{"compound": "Mg₅Tl₂Ga (321) surface", "space_group": "I4/mcm", "method": "r²SCAN", "surface formation energy [J/m²]": 0.6}
{"compound": "TaIr₃B₄", "space_group": "P6₃/m", "method": "r²SCAN", "net spin moment [Bohr magnetons per atom]": 0.0}
{"compound": "PbSe₄", "space_group": "P2₁", "method": "r2SCAN+rVV10", "shear modulus μ [GPa]": 10, "Young's modulus [GPa]": 27}
{"compound": "LuZn₃Hf₃F₂₁", "space_group": "P42₁2", "method": "PBE0", "ΔE_f [eV/atom]": -3.5}